Q: What does PBE give for tetragonal Pb₂SnTiO₆ (P4/mmm, no. 123)?
A: The formation energy is -1.80 eV/atom.

Q: What does PBEsol give for trigonal HgZn₃S₂Se₂ (P3m1, no. 156)?
A: The formation energy is -0.57 eV/atom.

Task: estimate the PBE+U result for orthorhombic Sr₄Fe₆WO₁₆ (Fmm2, no. 42).
Answer: formation energy -2.26 eV/atom

Q: What does PBEsol give for ZrSn2GeO8 (I-4) (remark: doubtful: it includes the strain energy of another functional's geometry)?
A: The formation energy is -2.11 eV/atom.

Task: estimate the r²SCAN result for cubic MgGeFe₄O₈ (F4̄3m, no. 216) (ferromagnetic order) (remark: doubtful: it includes the strain energy of another functional's geometry).
Answer: formation energy -1.81 eV/atom

Task: estimate the PBE result for tetragonal In₂AlN₃ (I4̄m2, no. 119).
Answer: formation energy -0.33 eV/atom

Q: What does PET-OMat-S (machine-learned potential) give for hexagonal Sc₂InBi₃ (P6̄m2, no. 187)?
A: The formation energy is -0.28 eV/atom.

Task: estimate the r2SCAN+rVV10 result for monoclinic La₃ScO₆ (Cm, no. 8).
Answer: formation energy -3.70 eV/atom

Q: What does MACE-MPA-0 (machine-learned potential) give for monoclinic SbAs (antimony arsenide) (C2, no. 5) (remark: doubtful: it relaxed to a cell whose proportions differ from the given one's by over 8%)?
A: The formation energy is 0.02 eV/atom.

Task: estimate the PBE+D3(BJ) result for rhombohedral SnZn₄O₅ (R3m, no. 160) (remark: doubtful: it includes the strain energy of another functional's geometry).
Answer: formation energy -1.29 eV/atom

Task: estimate the PBEsol result for rhombohedral MoRu (R3̄m, no. 166).
Answer: formation energy 0.13 eV/atom

Task: estimate the r2SCAN+rVV10 result for rhombohedral MnNiC₂O₆ (R3̄, no. 148) (remark: doubtful: it includes the strain energy of another functional's geometry).
Answer: formation energy -1.64 eV/atom

Q: What does LAK give for orthorhombic ordered Sn₀.₃₇₅Ge₀.₆₂₅ (Pmm2, no. 25) (remark: doubtful: it includes the strain energy of another functional's geometry)?
A: The formation energy is 0.09 eV/atom.

Q: What does PBE give for cubic Mg₃Y₂P₄ (P4̄3m, no. 215)?
A: The formation energy is -0.79 eV/atom.

Q: What does PET-OMat-S (machine-learned potential) give for orthorhombic HfCoSi₄ (Amm2, no. 38)?
A: The formation energy is -0.27 eV/atom.

Q: What does PBEsol give for monoclinic TiAl₃ (titanium trialuminide) (C2/m, no. 12)?
A: The formation energy is -0.16 eV/atom.
In experiments on TiAl3 (I4/mmm), the formation enthalpy is -145.2 kJ/mol (from fcc Al and alpha-Ti).